Computed values

Formula & Space group & System & Theory & Computed E$_{g}$ [eV] \\
\hline
lanthanum molybdenum nitride (LaMoN$_{3}$) & P2$_{1}$/m & -1% biaxial strain in the (001) plane & WC & 1.2 \\